We ran r2SCAN meta-GGA on Au3 Ba1 Ga2 [P6/mmm] and found that its mean atomic volume is 22 Å³/atom. When Cd4 La1 Y1 [F4̄3m] is calculated with WC, the formation energy from the elements is -0.3 eV per atom. We ran r2SCAN meta-GGA on chalcopyrite AgTlSe2 [I-42d] (-1.5% biaxial strain in the (100) plane) and found that its strain energy per atom is 1.380 meV atom⁻¹ and its average in-plane normal stress (+ tensile, − compressive) is -0.509 GPa. We ran r2SCAN meta-GGA on Ag1 Al5 [Pmmm] and found that its lattice parameter a is 2.834 angstrom, its unit-cell parameter b is 4.029 angstrom, its c lattice constant is 8.522 angstrom, its mass density is 4.143 g/cm^3 and its average nearest-neighbor distance ⟨d_NN⟩ is 2.805 angstrom.